Calculated properties

* aluminum indium gallium oxide Al2InGaO6 (#146): DFT (LDA) mixing energy relative to AlGaO3 and AlInO3 in the R3c structure 15.70 meV atom⁻¹